Computed values

- NiAl5 [C2/m, no. 12], -3% uniaxial strain parallel to [100]: DFT-PBE calculated band gap 0.00 eV
- Al3PAsSb [P3m1]: MACE-MPA-0 (machine-learned potential) bulk modulus 72 GPa
- Sr2ZrSnO6 [P4/mmm, no. 123]: DFT (r2SCAN) (remark: doubtful: it includes the strain energy of another functional's geometry) formation energy -3.05 eV per atom
- Ba2CuTe3 [P-6, no. 174]: DFT (LDA) (remark: doubtful: it includes the strain energy of another functional's geometry) formation energy -0.68 eV per atom